Calculated properties

| Formula | System | Functional | Remark | Result |
|---|---|---|---|---|
| pair of neutral Cr and Ta atoms in vacuum | lowest-lying state found, measured from the free-atom dissociation limit | scalar-relativistic r2SCAN | not checked against measurements; lacks spin-orbit coupling, which matters here | interaction energy (1 Å apart) 119.1 eV; interaction energy (1.1 Å apart) 68.88 eV; interaction energy (1.2 Å apart) 38.95 eV; interaction energy (1.3 Å apart) 20.99 eV; interaction energy (1.4 Å apart) 10.47 eV; interaction energy (1.5 Å apart) 4.609 eV |
| pair of neutral Cr and Sn atoms in vacuum | lowest-lying state found, measured from the free-atom dissociation limit | scalar-relativistic ωB97M-V | not checked against measurements | interaction energy (0.7 Å apart) 605.2 eV; interaction energy (0.8 Å apart) 370.6 eV; interaction energy (0.9 Å apart) 240.0 eV; interaction energy (1 Å apart) 160.0 eV; interaction energy (1.1 Å apart) 106.7 eV; interaction energy (1.2 Å apart) 71.12 eV |
| pair of neutral Zr and Re atoms in vacuum | lowest-lying state found, measured from the free-atom dissociation limit | scalar-relativistic Hartree-Fock | not checked against measurements; lacks spin-orbit coupling, which matters here | interaction energy (1.8 Å apart) 5.036 eV; interaction energy (2 Å apart) 2.292 eV |
| pair of neutral He and Se atoms in vacuum | lowest-lying state found, measured from the free-atom dissociation limit | scalar-relativistic PBE0 | not checked against measurements | interaction energy (1.3 Å apart) 3.338 eV; interaction energy (1.4 Å apart) 2.487 eV; interaction energy (1.5 Å apart) 2.007 eV; interaction energy (1.6 Å apart) 1.743 eV; interaction energy (1.8 Å apart) 1.348 eV; interaction energy (2 Å apart) 0.701 eV |
| pair of neutral Cu and Hg atoms in vacuum | lowest-lying state found, measured from the free-atom dissociation limit | scalar-relativistic Hartree-Fock | not checked against measurements | interaction energy (0.35 Å apart) 8121.7 eV; interaction energy (0.4 Å apart) 5542.5 eV; interaction energy (0.45 Å apart) 3914.2 eV; interaction energy (0.5 Å apart) 2819.4 eV; interaction energy (0.6 Å apart) 1485.8 eV; interaction energy (0.7 Å apart) 820.7 eV |
| pair of neutral B and Y atoms in vacuum | lowest-lying state found, measured from the free-atom dissociation limit | scalar-relativistic LDA | not checked against measurements | interaction energy (1.5 Å apart) 1.361 eV; interaction energy (1.6 Å apart) -0.160 eV; interaction energy (1.8 Å apart) -1.733 eV; interaction energy (2 Å apart) -2.999 eV |
| an isolated pair of neutral Ar and Ag atoms | lowest electronic state found, relative to the separate atoms | scalar-relativistic MP2 | not checked against measurements | interaction energy (2.2 Å apart) 1.056 eV; interaction energy (2.4 Å apart) 0.537 eV; interaction energy (2.6 Å apart) 0.277 eV; interaction energy (2.8 Å apart) 0.139 eV; interaction energy (3 Å apart) 0.062 eV |
| pair of neutral In and Re atoms in vacuum | lowest-lying state found, measured from the free-atom dissociation limit | scalar-relativistic MP2 | not checked against measurements; lacks spin-orbit coupling, which matters here | interaction energy (1.8 Å apart) 9.888 eV; interaction energy (2 Å apart) 3.815 eV; interaction energy (2.2 Å apart) 1.385 eV; interaction energy (2.4 Å apart) 0.071 eV |
| pair of neutral Cu and Cs atoms in vacuum | lowest-lying state found, measured from the free-atom dissociation limit | scalar-relativistic Hartree-Fock | not checked against measurements | interaction energy (0.8 Å apart) 449.9 eV; interaction energy (0.9 Å apart) 272.3 eV; interaction energy (1 Å apart) 167.4 eV; interaction energy (1.1 Å apart) 105.8 eV; interaction energy (1.2 Å apart) 68.67 eV; interaction energy (1.3 Å apart) 45.61 eV |
| pair of neutral N and Br atoms in vacuum | lowest-lying state found, measured from the free-atom dissociation limit | scalar-relativistic r2SCAN | not checked against measurements | interaction energy (0.9 Å apart) 66.84 eV; interaction energy (1 Å apart) 37.99 eV; interaction energy (1.1 Å apart) 20.56 eV; interaction energy (1.2 Å apart) 10.22 eV; interaction energy (1.3 Å apart) 4.180 eV; interaction energy (1.4 Å apart) 0.732 eV |
| pair of neutral B and Hg atoms in vacuum | lowest-lying state found, measured from the free-atom dissociation limit | scalar-relativistic Hartree-Fock | not checked against measurements | interaction energy (0.5 Å apart) 657.1 eV; interaction energy (0.6 Å apart) 380.1 eV; interaction energy (0.7 Å apart) 224.3 eV; interaction energy (0.8 Å apart) 134.0 eV; interaction energy (0.9 Å apart) 82.21 eV; interaction energy (1 Å apart) 51.96 eV |
| pair of neutral Ga and Hg atoms in vacuum | lowest-lying state found, measured from the free-atom dissociation limit | scalar-relativistic r2SCAN | not checked against measurements | interaction energy (0.8 Å apart) 524.8 eV; interaction energy (0.9 Å apart) 325.9 eV; interaction energy (1 Å apart) 206.7 eV; interaction energy (1.1 Å apart) 130.8 eV; interaction energy (1.2 Å apart) 83.30 eV; interaction energy (1.3 Å apart) 53.32 eV |